DFT results

When triclinic CoH10N4O8S2 (P-1, triclinic) is calculated with DFT-HSE06, the largest magnitude of the magnetisation integrated over one Co-centred atomic sphere is 2.65 Bohr magnetons.
When triclinic C14H18N2Ni2O14 (P-1, triclinic) is calculated with r²SCAN+U+rVV10, the ΔEf is -0.7 eV per atom.
When triclinic C30H38N6O2 (P-1, triclinic) is calculated with DFT-HSE06, the calculated E_gap is 1.7 eV.
We ran DFT-r2SCAN on orthorhombic RuSbTe (Pmn2_1, orthorhombic) and found that its calculated band gap including spin-orbit coupling is 0.00 eV. In the lab, RuSbTe (P21/c) shows a band gap of 0.5 eV (thermal gap, from data above 500 K, resistivity vs temperature).
When Ba6Os2ON6 (R-3) is calculated with DFT-r2SCAN, the ⟨V_Bader⟩(Ba) is 26.3 Å³, the ⟨V_Bader⟩(Os) is 22.9 Å³, the ⟨V_Bader⟩(O) is 15.6 Å³ and the ⟨V_Bader⟩(N) is 17.0 Å³.
We ran DFT-r2SCAN on cubic SbTi3 (Pm-3n, cubic) and found that its interband contribution to ε2 at 0.5 eV is 60, its interband contribution to ε2 at 0.75 eV is 55, its interband contribution to ε2 at 1 eV is 42, its interband contribution to ε2 at 1.25 eV is 31, its interband contribution to ε2 at 1.5 eV is 30 and its interband contribution to ε2 at 2 eV is 23.
We ran DFT-r2SCAN on rhombohedral Li3Tl2 (R-3m, rhombohedral) and found that its Fermi-level density of states g(EF) in the presence of SOC is 0.22 per eV per atom.
When trigonal F4InNa (P3_1, trigonal) is calculated with DFT-r2SCAN, the shear modulus G is 29.4 GPa, the modulus of elasticity in tension is 75.2 GPa, the Poisson ratio is 0.28, the density is 4.54 g/cc, the bulk modulus of elasticity is 57.0 GPa and the universal anisotropy index A^U is 0.07.
We ran DFT-r2SCAN on orthorhombic Rh5V (Cmmm, orthorhombic) and found that its ρλ along the worst axis is 11.3 ×10⁻¹⁶ Ω m².
When CuCrP2Se6 (C2) is calculated with r²SCAN+rVV10, the band gap pressure coefficient is -51.6 meV/GPa, the calculated hydrostatic deformation potential of the gap (dE_g/dlnV) is 1.39 eV, the calculated derivative of the smallest direct gap with respect to ln V is 0.18 eV, the volume dependence of the magnetic moment, ∂ln m/∂ln V is 0.22 and the bulk modulus of elasticity is 27.0 GPa.
We ran DFT-r2SCAN on orthorhombic N4Sc3Ti (Cmmm, orthorhombic) and found that its electron occupation of the 3d subshell per scandium atom is 1.5, its DOS-weighted average of E − EF over occupied Sc 3d states is -4.01 eV, its electron occupation of the 3d subshell per titanium atom is 2.3, its DOS-weighted average of E − EF over occupied Ti 3d states is -3.94 eV, its electron occupation of the 2p subshell per nitrogen atom is 4.2 and its DOS-weighted average of E − EF over occupied N 2p states is -4.19 eV.
We ran DFT-HSE06 on monoclinic Cl2F2Tl2Zn (C2/m, monoclinic) and found that its calculated E_gap is 4.5 eV.
When monoclinic Ba2MgSn3 (Cm, monoclinic) is calculated with DFT-r2SCAN, the minimum Mg–Sn interatomic distance is 2.79 Å, the distance between nearest tin atoms is 2.91 Å and the minimum Ba–Sn interatomic distance is 3.48 Å.
When tetragonal AlNi2Pt6 (P4_2/mnm, tetragonal) is calculated with DFT-r2SCAN, the net magnetic moment μ is 0.3 μB/atom.
When ScNiRuAl (F-43m) is calculated with DFT-r2SCAN, the reflectivity at 450 nm is 40 %, the reflectivity at 550 nm is 44 %, the reflectivity at 633 nm is 47 % and the reflectivity at 650 nm is 49 %.
When monoclinic AuFrKSb (P2_1/m, monoclinic) is calculated with r²SCAN+rVV10, the minimum Au–Sb interatomic distance is 2.65 Å, the minimum K–Sb interatomic distance is 3.62 Å and the minimum Fr–Au interatomic distance is 3.69 Å.
We ran r²SCAN+rVV10 on HfVS4 (C2/m) and found that its 46 component of the elastic stiffness tensor in Voigt notation is -12.2 GPa.
When tetragonal GeSb2Ti4 (I4/mcm, tetragonal) is calculated with DFT-r2SCAN, the mean atomic volume is 19 Å^3/atom.
We ran r²SCAN+rVV10 on monoclinic Cl6GdRh (C2, monoclinic) and found that its effective mass of electrons in the layer plane is 4.5 m_e, its conduction-band density-of-states effective mass is 4.3 m_e, its effective DOS Nc (T = 300 K) is 2.2e+20 cm^-3, its splitting between the lowest CB and the next like-spin CB is 0.12 eV, its separation between the spin-up and spin-down conduction band minima is 0.02 eV and its effective mass (holes) is 3.0 m_e.
We ran DFT-r2SCAN on orthorhombic CuGaZn3 (Cmcm, orthorhombic) and found that its reflectivity at 450 nm is 76 %, its reflectivity at 550 nm is 72 %, its reflectivity at 633 nm is 69 % and its reflectivity at 650 nm is 69 %.
We ran DFT-r2SCAN on tetragonal Al2Pt2Sr (I4/mmm, tetragonal) and found that its L* (CIELAB colour) is 88, its CIE a* is -3, its CIELAB b* is 12 and its chroma C* is 13.
We ran DFT-r2SCAN on tetragonal Al4CoSi2Y2 (I4/mmm, tetragonal) and found that its minimum Co–Al interatomic distance is 2.41 Å, its minimum Al–Si interatomic distance is 2.73 Å and its minimum Y–Si interatomic distance is 2.93 Å.
We ran DFT-r2SCAN on tetragonal Al3Pt4Sr2Zn (P-4m2, tetragonal) and found that its ρλ along the worst axis is 28.4 ×10⁻¹⁶ Ω m².
When cubic Ag2O7Ta2 (Fd-3m, cubic) is calculated with DFT-r2SCAN, the minimum Ta–O interatomic distance is 1.97 Å and the minimum Ag–O interatomic distance is 2.25 Å.